gas-phase dissociation InEtCl → InCl + C2H5 by B2GP-PLYP-D3(BJ)//ωB97X-D3(BJ) (remark: not checked against measurements) => BDE at 0 K 0.38 eV
slab model of the tetragonal ZrO$_2$ (101) surface (P42/nmc, free-standing, 8 cation layers), indexed on a 3.6 × 3.6 × 5.2 Å cell, with 4 H2O taken up on each face per 45 Å² cell by one-shot HSE06 on r²SCAN+rVV10 orbitals and geometries (remark: the same calculation in r2SCAN+rVV10 missed its lab check) => surface energy σ (mean of both faces, relative to the crystal and free H2O at 0 K) -0.2 J m-2, mean H$_2$O uptake energy per molecule, relative to the adsorbate-free film (negative if downhill) -0.947 eV
W(110) with a terrace Cl coverage of 0.9 nm⁻², etch step *WCl3 + *Cl → WCl4(g) (the W is an adatom, and takes Cl from the terrace), 1.13 nm² cell by r²SCAN+rVV10 (remark: not checked against measurements; the open-shell product is less sure) => reaction energy including product desorption 6.16 eV
added nitrogen atom in amorphous W$_2$N, mean over cells by r²SCAN on a learned potential's geometries (remark: a learned potential made the glass; too high, as those sites weren't relaxed in DFT) => median energy of its other sites above the most stable 2.83 eV
bare Ru(0001), full inhibitor layer of benzoic acid (bound by PhCOOH → C7H5O2* + ½ H2), 1.57 nm² cell, 1.9 molecules per nm² by r²SCAN+rVV10 (remark: this method missed its lab check on layers' densities and losses) => mean reaction energy, ΔE$_{rxn}$, per molecule -3.64 eV, reaction energy for re-adsorption of the most weakly bound molecule -3.66 eV
dissociation of adsorbed SiClF$_3$ into SiF$_3$* and Cl* on Si-terminated Mo$_3$Si(110) by RPBE//rev-vdW-DF2 (remark: not checked against measurements) => reaction energy with each species adsorbed separately -0.43 eV
gaseous CoCl2(OH2), name: aquadichlorocobalt by ωB97M-V without VV10//ωB97X-D3(BJ) (remark: not checked against measurements) => electronic contribution to the mean static polarizability 9.45 Å3
amorphous hydrogenated silicon nitride (SiN:H) with 20 atomic percent hydrogen (simulation cell Si$_{44}$N$_{62}$H$_{26}$), one He atom, at one cell's lowest site, centred 2.98 Å from the nearest atom of the undisturbed glass, closest contact He to H 2.98 Å by r²SCAN on r²SCAN+rVV10 geometries (remark: not checked against measurements; the glass is a bond-switching model) => E(host + dissolved gas) − E(host) − E(free gas) -0.01 eV
anatase TiO2 (I41/amd), Fe on Ti's site, charge +1, spin 3/2, about D2d symmetry, nucleus: Ti with 6 O at 1.88 to 2.01 Å, 3.04 Å from the atom with the most spin, mean of 4 alike by r²SCAN on HSE06 geometries (remark: not checked against measurements; a lower, rearranged state exists) => ⁴⁷Ti quadrupolar coupling constant 7.51 MHz
gas-phase dissociative ionization e⁻ + Ni(OH)(Me-amd) → Ni(OH)⁺ + Me-amd + 2 e⁻, Me-amd: N,N'-dimethylacetamidinato by r²SCAN-D4//ωB97X-D3(BJ) (remark: not checked against measurements) => thermochemical threshold E$_{th}$(0 K) 12.08 eV
a-SiC:H with 42 at.% H (modeled as Si$_{40}$C$_{44}$H$_{60}$), reaction Si-Si + HF → Si-F + H-Si of one molecule with one Si-Si bond, at one 2.4 Å bond picked as typical, with the attacked Si bonded to 1 H, 1 C and 2 Si, and the leaving Si to 3 C and 1 Si at angles of 89°, 111° and 119° to the bond by r²SCAN+rVV10 (remark: the glass is a bond-switching model) => zero-point energy correction to the pre-reaction complex energy (relative to the free gas and the empty glass) 0.05 eV, ZPE correction to ΔE$_{rxn}$ (relative to the separated gas molecule and glass) 0.06 eV
alpha-germanium(II) selenide, N atom occupying a Se lattice site by r²SCAN+rVV10 with HSE06 band edges (remark: this method missed its lab check) => highest thermodynamically stable charge state 0.00 e, lowest charge state that is stable -1 e
the gas-phase reaction [Ag(OEt)]2 → 2 Ag(OEt) by ωB97M(2)//PBE0-D3(BJ) (remark: not checked against measurements) => dissociation enthalpy (T = 298 K) 185.2 kJ/mol
bixbyite diindium trioxide, Zn atom occupying an In lattice site, charge 0, spin 1/2, on the In site with 6 O at a mean 2.19 Å, about C2 symmetry, nucleus: In with 6 O at 2.12 to 2.24 Å, 2.24 Å from the atom with the most spin, mean of 2 alike by DD-PBE0 on HSE06 geometries (remark: a lower, rearranged state exists) => NQCC of ¹¹⁵In 149 MHz, Voronoi spin population of the atom -0.004 electrons
methylated a-SiO$_2$ representing SiOCH, with surface densities of 2.8 nm⁻² for Si-CH$_3$ and 1.4 nm⁻² for OH, reaction O-H* + WF6 → O-WF5* + HF, 1.45 nm² cell by r²SCAN+rVV10 (remark: one patch of a glass that a learned potential made; the slab may have a lower form) => product-state length of the newly formed W–O bond 1.84 Å
amorphous In-Ga-Zn oxide (In:Ga:Zn = 2:1:1), Zn atom (bonded to 4 O; 3.75 Å from the defect) at interstitial H (charge +1; as a hydroxyl; nearest metals In at 2.6 Å, In at 2.8 Å, Ga at 2.8 Å, In at 2.9 Å and Ga at 3.1 Å) by LAK on r²SCAN geometries (remark: such values missed their lab check; a learned potential made the glass) => nuclear quadrupole coupling constant C_Q of ⁶⁷Zn 9.4 MHz
Bi single atom + V_S(top) in free-standing 1H-MoS$_2$ monolayer by RPBE on r²SCAN+rVV10 geometries (remark: the same calculation in r2SCAN+rVV10 missed its lab check) => binding energy at the global-minimum site with respect to the free atom, positive if bound 2.06 eV, saddle-point energy for permeation relative to the free atom 6.19 eV, most favorable site energy, adatom on the perfect sheet as reference -2.12 eV, energy of the penetration transition state referenced to the adatom on the pristine sheet 6.14 eV
SiHCl$_3$ + AlH$_3$ → SiH$_2$Cl$_2$ + AlH$_2$Cl (gas-phase ligand exchange) by PW6B95-D3(BJ)//ωB97X-D3(BJ) (remark: not checked against measurements) => enthalpy of reaction at 298 K -69.9 kJ/mol
oxygen vacancy in amorphous In–Ga–Zn–O (In:Ga:Zn = 5:1:3), 168-atom sample no. 5, Fermi level at the conduction band minimum, against ½O2 by r²SCAN (remark: a learned potential made the glass; not checked against measurements) => formation energy at the most stable site in charge state +2 1.35 eV
3C-SiC (F-43m), interstitial H, 3C polytype, charge 0, spin 1/2, about Cs symmetry, nucleus: Si with 4 C at 1.87 to 1.90 Å, 2.71 Å from the atom with the most spin, mean of 3 alike by HSE06 (remark: this charge is never the stable one; the cell is far too small for this state; the isotropic part lacks core polarization) => ²⁹Si principal hyperfine coupling constant (smallest in magnitude) -5.65 MHz, intermediate-magnitude principal value of the ²⁹Si hyperfine tensor -5.80 MHz, ²⁹Si HF tensor principal value A$_{ii}$ (largest in magnitude) -7.40 MHz
amorphous In-Ga-Zn oxide (In:Ga:Zn = 5:1:6), Zn atom (neighbours O at 1.97, 1.98 and 1.98 Å; H at 1.59 Å; nearest metal Zn at 2.84 Å; 1.59 Å from the defect) at an O vacancy holding one H (charge -1; as H on metal; the missing O was bonded to 2 In and 2 Zn; nearest metals In at 1.6 Å, In at 1.9 Å, In at 2.5 Å, Zn at 2.5 Å and Zn at 2.8 Å) by LAK on r²SCAN geometries (remark: such values missed their lab check; a learned potential made the glass; it may ionize in a larger cell; metals trap two of the electrons, and in HSE06 such forms are almost never as stable as charge +1; includes a lasting rearrangement of the glass) => nuclear quadrupole coupling constant C_Q of ⁶⁷Zn 12.4 MHz, asymmetry η$_Q$ of the quadrupole coupling tensor 0.07
an adlayer of dmap on Al-terminated θ-CuAl2(001), 1.83 nm² cell, dmap: 1-dimethylamino-2-propoxide by RPBE//rev-vdW-DF2 (remark: not checked against measurements; the surface itself rearranges; may be far too high, as forms that rebuild the surface were set aside) => average formation energy per adsorbate at a coverage of 4.4 nm⁻², relative to gas-phase CH$_4$, H$_2$O, NH$_3$ and H$_2$ 5.77 eV
an N dangling bond (backed by two Si) near the interface of nitrided SiO2 on Si(001), 1.9 Å into the amorphous SiO2 from interface 2, total charge -1, reaction: N-H + H in a bond of the channel → bare N + H2 by r²SCAN + harmonic transition-state theory (remark: one path at one site in one model; the bonds that change differ from those named; only H's modes are counted; no tunnelling; not checked against measurements) => hydrogen-to-deuterium isotope effect on the forward reaction rate at 125 °C 3.7, hydrogen-to-deuterium isotope effect on the forward reaction rate at 400 °C 2.4
the reaction 3 Rh(Me-amd)(CO)2(g) + 4 SiH4(g) → Rh3Si4(s) + 9/4 HMe-amd(g) + 3/4 CH3NCCH2(g) + 3/4 HCN(g) + 6 CO(g) + 8 H2(g), HMe-amd: N,N'-dimethylacetamidine, Me-amd: N,N'-dimethylacetamidinate by optB88-vdW//rev-vdW-DF2 (remark: this method missed its lab check, putting depositions too far uphill) => electronic energy of reaction 0.41 eV, Gibbs free energy change at 200 °C for gaseous reactants and products each at 1 bar -6.65 eV, Gibbs free energy change at 300 °C for gaseous reactants and products each at 1 bar -7.98 eV, Gibbs free energy change at 400 °C for gaseous reactants and products each at 1 bar -9.32 eV